DFT results

1. Ga2Al (P4/mmm): r²SCAN bandwidth of hyperbolic dispersion 0.00 eV, ⟨ε2^inter⟩ (800–2500 nm) 45
2. Rb3Sc3PaTe8 (R-3m): r²SCAN+rVV10 shifted to the HSE06 gap calculated offset of the absorption onset above the band gap 0.22 eV, lowest photon energy with direct absorption coefficient α_dir ≥ 10 μm⁻¹ 3.05 eV, α_dir(589 nm) 0.55 per μm, limiting efficiency of a 0.5-micrometre-thick solar cell based on the direct absorption spectrum 14.3 %